When the (011) face of Ta2NbCo3Si3 in No. 62 (no spin) is calculated with r²SCAN, the work function Φ is 4.50 eV. When the (130) face of Pa3GeSe2 in No. 71 is calculated with r²SCAN+D4, the work function Φ is 3.00 eV. We ran r²SCAN on the (331) surface of Hf3GeSi5 in Cmcm and found that its work function Φ is 4.42 eV. When the (10-13) face of NiPt3Sn4 in No. 164 (no spin) is calculated with GGA-PBEsol, the work function Φ is 4.62 eV. We ran r²SCAN on the (010) surface of PrNi in Cmcm (no spin) and found that its work function Φ is 2.46 eV. We ran r²SCAN+rVV10 on the (001) surface of Nb4C3 in C2/c and found that its work function Φ is 3.85 eV. When the (20-21) face of LaCo2Al3 in No. 191 is calculated with r²SCAN, the work function Φ is 3.67 eV. When the (11-22) face of Hf2W3Al in No. 194 is calculated with r²SCAN, the work function Φ is 3.97 eV. When the (11-21) face of LiTa2B6 in No. 191 is calculated with r²SCAN, the work function Φ is 4.66 eV. When the (21-1) face of HfTi4N in No. 15 is calculated with r²SCAN, the work function Φ is 3.49 eV. When the (112) face of Sm5Pt2Sb in No. 140 is calculated with r²SCAN, the work function Φ is 2.81 eV. When the (211) face of Hf2WSi2 in No. 127 is calculated with r²SCAN, the work function Φ is 4.23 eV.